{"formula": "Ti4MnBi2", "sg": "I4/mcm, #140", "xc": "DFT-r2SCAN", "magnetic moment [μB/atom]": 0.1}
{"formula": "Cs3AgF6", "sg": "I4/mmm, #139", "xc": "AFQMC on cohesion (against r2SCAN)", "correction by AFQMC to the cohesive energy [eV per atom]": -0.08}
{"formula": "V2Mn4Al3", "sg": "P-3m1, #164", "case": "(01-11) surface", "xc": "DFT-r2SCAN", "surface energy [J/m2]": 2.0}
{"formula": "ScMo2O6", "sg": "P2_1/c, #14", "xc": "DFT-r2SCAN", "density [g/cm³]": 5.42, "energy above competing phases [meV/atom]": 34, "cohesive energy [eV/atom]": 6.17, "states at Fermi level [per eV per atom]": 0.29}
{"formula": "Hf2TaSi2", "sg": "P4/mbm", "xc": "DFT-r2SCAN", "density [g/cm³]": 11.54, "energy above competing phases [meV/atom]": -27, "cohesive energy [eV/atom]": 6.84, "states at Fermi level [per eV per atom]": 0.31}
{"formula": "YAlSe3", "sg": "Ama2, #40", "case": "(010) surface", "xc": "r2SCAN+rVV10", "ionization potential [eV]": 6.7}
{"formula": "Sr6Ni", "sg": "Pnma, #62", "xc": "DFT-r2SCAN", "largest atomic moment [μB]": 0.13, "magnetisation [T]": 0.02, "size of the spin polarisation at Fermi level [%]": 7}
{"formula": "Zr2TcRu", "sg": "Fm-3m, #225", "xc": "DFT-r2SCAN", "volume [Å³/atom]": 17}
{"formula": "Mn6FeZnN2", "sg": "P4/mmm, #123", "case": "double counting: fixed, kelvin: 600", "xc": "r2SCAN+DMFT at 600 K with a fixed double counting, paramagnetic", "paramagnet's gap by DMFT [eV]": 0.0, "paramagnet's largest lasting local moment along one axis by DMFT [μB]": 2.77, "largest instantaneous local moment along one axis by DMFT [μB]": 3.16}
{"formula": "alpha-lithium aluminium oxide", "sg": "R-3m, #166", "xc": "DFT-r2SCAN", "theoretical band gap [eV]": 7.5}
{"formula": "InSiS3", "sg": "P1, #1", "case": "(1-10) surface", "xc": "DFT-r2SCAN", "surface energy [J/m2]": 0.4}
{"formula": "Mg3P2", "sg": "P-3m1", "case": "(10-11) surface", "xc": "DFT-r2SCAN", "surface energy [J/m2]": 0.6}